Computed values

formula, symmetry, case, functional, result
trigonal HfN4TiZr2, P3m1, -, HSE06, mean density of states in a window of roughly ±0.2 eV centred on E_F 0.246 states/eV per atom
monoclinic Ag2In, Cm, -, PBEsol, mean density of states in a window of roughly ±0.2 eV centred on E_F 0.300 states/eV per atom
tetragonal CuO4Sr2Zn, P4/mmm, under biaxial strain of -1% in the (001) plane, LDA, mean density of states in a window of roughly ±0.2 eV centred on E_F 0.083 states/eV per atom
Ta2Si, I4/mcm, "+2.4% biaxial strain in the (110) plane, other dimensions held", HSE06, mean density of states in a window of roughly ±0.2 eV centred on E_F 0.400 states/eV per atom; strain energy per atom 29.41 meV per atom; average of the two in-plane principal stresses (tension taken as positive) 11.49 GPa
Ca2CuO3, Immm, -1% uniaxial strain along [100], HSE06, mean density of states in a window of roughly ±0.2 eV centred on E_F 0.087 states/eV per atom; strain energy per atom 0.710 meV per atom; axial stress under uniaxial loading (tensile positive) -1.854 GPa
trigonal Au2Pt3, P-3m1, under biaxial strain of +1% in the (11-20) plane, LDA, mean density of states in a window of roughly ±0.2 eV centred on E_F 0.982 states/eV per atom
cubic TiV4W, F-43m, under biaxial strain of -2% in the (001) plane, HSEsol, mean density of states in a window of roughly ±0.2 eV centred on E_F 1.039 states/eV per atom; strain energy per atom 8.328 meV per atom; average of the two in-plane principal stresses (tension taken as positive) -5.991 GPa
ε-FeSi-type nickel monosilicide, -, "-3% (001) biaxial strain, out-of-plane dimension fixed", r2SCAN, mean density of states in a window of roughly ±0.2 eV centred on E_F 0.278 states/eV per atom; strain energy per atom 29.10 meV per atom; average of the two in-plane principal stresses (tension taken as positive) -14.97 GPa
cubic AuPdSnZr, F-43m, in the ZrPdCuSn lattice, AM05, mean density of states in a window of roughly ±0.2 eV centred on E_F 0.354 states/eV per atom
hexagonal Hf2S (dihafnium sulfide), P63/mmc, -, LDA, mean density of states in a window of roughly ±0.2 eV centred on E_F 0.437 states/eV per atom
tetragonal HgPdSc4, P4/mmm, -, TM, mean density of states in a window of roughly ±0.2 eV centred on E_F 1.435 states/eV per atom
orthorhombic Cu2PtRh, Cmmm, -, PBEsol, mean density of states in a window of roughly ±0.2 eV centred on E_F 1.423 states/eV per atom; Fermi-surface average of v_F 2.725 10⁵ m/s; isotropic shear modulus μ (Hill approximation) 68.42 GPa; E_VRH 186.3 GPa; free-carrier plasma energy averaged over all directions 6.030 eV; orientationally averaged ρλ figure of merit 5.971 10⁻¹⁶ Ω m²